DFT results

## Ni3Sn4 (C2/m), Ni3Sn4-type structure, axes b < c < a, β = 105°, in tension along [100], other stresses relaxed
RPBE results
true stress σ at a tensile strain of 12.1%: 9.26 GPa
true stress σ at a tensile strain of 12.5%: 9.19 GPa
true stress σ at a tensile strain of 13.1%: 8.91 GPa
true stress σ at a tensile strain of 13.8%: 6.73 GPa
true stress σ at a tensile strain of 15%: 6.71 GPa

## hexagonal SiC (P63mc), 6H structure, tensile strain applied along [10-10], other strain components free to relax
DFT (r2SCAN) results
true stress σ at a tensile strain of 1%: 4.91 GPa
true stress σ at a tensile strain of 2.5%: 12.1 GPa
true stress σ at a tensile strain of 5%: 23.0 GPa
true stress σ at a tensile strain of 7.5%: 32.8 GPa
true stress σ at a tensile strain of 10%: 41.0 GPa
true stress σ at a tensile strain of 12.5%: 47.4 GPa

## Cu (Fm-3m), ordered alloy with Si on 1 of 16 Cu sites, neutral Cu15Si cell of symmetry Im-3m, in tension along [110], other stresses relaxed
RPBE results
true stress σ at a tensile strain of 1%: 1.10 GPa
true stress σ at a tensile strain of 2.5%: 2.48 GPa
true stress σ at a tensile strain of 5%: 3.84 GPa
true stress σ at a tensile strain of 6.2%: 4.12 GPa
true stress σ at a tensile strain of 7.5%: 4.19 GPa
true stress σ at a tensile strain of 8.1%: 4.15 GPa

## cubic Ru (Fm-3m), under [110] uniaxial tensile stress
DFT (r2SCAN) results
remark: past the first instability in r2SCAN
true stress σ at a tensile strain of 5%: 21.0 GPa
true stress σ at a tensile strain of 7.5%: 28.8 GPa
true stress σ at a tensile strain of 10%: 34.5 GPa
true stress σ at a tensile strain of 12.5%: 38.4 GPa
true stress σ at a tensile strain of 15%: 39.9 GPa
true stress σ at a tensile strain of 17.5%: 38.5 GPa

## titanium nitride TiN (Fm-3m), ordered Co-for-Ti substitution (1 per 8 Ti sites), neutral Ti7CoN8 cell of symmetry Fm-3m, in tension along [100], other stresses relaxed
DFT (r2SCAN) results
true stress σ at a tensile strain of 1%: 4.69 GPa
true stress σ at a tensile strain of 2.5%: 10.9 GPa
true stress σ at a tensile strain of 5%: 19.0 GPa
true stress σ at a tensile strain of 7.5%: 25.0 GPa
true stress σ at a tensile strain of 10%: 29.1 GPa
true stress σ at a tensile strain of 12.5%: 31.5 GPa

## hexagonal titanium aluminum carbide Ti2AlC (P63/mmc), MAX phase, uniaxial tension along [0001], all other stress components relaxed
DFT (PBEsol) results
true stress σ at a tensile strain of 15%: 24.2 GPa
true stress σ at a tensile strain of 17.5%: 25.6 GPa
true stress σ at a tensile strain of 20%: 26.3 GPa
true stress σ at a tensile strain of 22.5%: 26.7 GPa
true stress σ at a tensile strain of 25%: 26.2 GPa
true stress σ at a tensile strain of 27.5%: 25.4 GPa

## Mo (Im-3m), ordered Ti-for-Mo substitution (1 per 16 Mo sites), uncharged Mo15Ti ordered cell, symmetry Pm-3m, pulled along [100] under uniaxial stress
RPBE results
true stress σ at a tensile strain of 13.9%: 27.3 GPa
true stress σ at a tensile strain of 15%: 27.3 GPa
true stress σ at a tensile strain of 16.2%: 26.7 GPa
true stress σ at a tensile strain of 17.5%: 25.6 GPa

## cubic ruthenium silicide RuSi (Pm-3m), stretched along [100] with all other stress components relaxed to a constant 2 GPa hydrostatic tension, stress and strain in excess of their hydrostatic values
RPBE results
true stress σ at a tensile strain of 1%: 4.01 GPa
true stress σ at a tensile strain of 2.5%: 9.54 GPa
true stress σ at a tensile strain of 5%: 17.7 GPa
true stress σ at a tensile strain of 7.5%: 23.3 GPa